{"compound": "Zr2WAl3", "space_group": "R-3m", "method": "DFT (r2SCAN)", "enthalpy of formation [eV per atom]": -0.43}